First-principles data

- AgGaO4Si [R3c]: r²SCAN net moment 0.00 μB/atom
- Cu3SSe2 [Cmcm]: r²SCAN net moment 0.00 μB/atom
- HfNa3NbO12Si3 [Cc]: r²SCAN net moment 0.00 μB/atom
- LiZn2GaS4 [I-42m]: r²SCAN net moment 0.00 μB/atom
- C2PbTi3 [P63/mmc]: r²SCAN net moment 0.00 μB/atom
- indium(II) selenide [I4/mmm]: r2SCAN+rVV10 net moment 0.00 μB/atom
- L21 AlNi2Sc: GGA-PBEsol net moment 0.00 μB/atom
- Se2Ta3 [I4/mmm]: rev-vdW-DF2 net moment 0.00 μB/atom